[HSE06] AuAg2AsSe4 [I-4]: computed band gap Eg = 0.06 eV
[r2SCAN] strontium iridium oxide (Sr5Ir3O12) [P-62m]: shear modulus = 61.8 GPa, elastic modulus = 159 GPa, Poisson's coefficient ν = 0.29, crystallographic density Dx = 7.24 g/cm3, hydrostatic bulk modulus = 123 GPa, universal anisotropy index (5G_V/GR + KV/KR − 6) = 0.36
[r2SCAN] AgGa7Al3 [P3m1]: ωp = 5.93 eV, √⟨v_F²⟩ = 8.87 ×10⁵ m/s, ρ0 × λ = 13.6 ×10⁻¹⁶ Ω m², lowest plasma frequency ωp = 5.14 eV, largest principal plasma frequency = 6.29 eV, ρλ product along the best axis = 12.0 ×10⁻¹⁶ Ω m²
[r2SCAN+rVV10] RbPo [Pbam]: NN Po–Po separation = 3.06 Å, NN Rb–Rb separation = 3.56 Å
[r2SCAN] NbIrGe [Pnma]: optical reflectivity R at 450 nm = 51 %, optical reflectivity R at 550 nm = 55 %, optical reflectivity R at 633 nm = 55 %, optical reflectivity R at 650 nm = 55 %
[r2SCAN] Mn2CuAl3 [Cmmm]: shear modulus = 78.6 GPa, elastic modulus = 190 GPa, Poisson's coefficient ν = 0.21, crystallographic density Dx = 5.22 g/cm3, hydrostatic bulk modulus = 109 GPa, universal anisotropy index (5G_V/GR + KV/KR − 6) = 1.0
[r2SCAN] Hf-Ti-Bi compound HfTi3Bi2 [C2/m]: Bi 6p electron count per atom (filled states) = 3.7, centroid of the occupied Bi 6p PDOS (EF = 0) = -3.31 eV
[r2SCAN] CaAg3Rh4O12 [Im-3]: asymmetry parameter η of the O EFG tensor = 0.13, magnitude of the O quadrupole coupling constant = 8.53 MHz, max. NQR freq. (O) = 2.55 MHz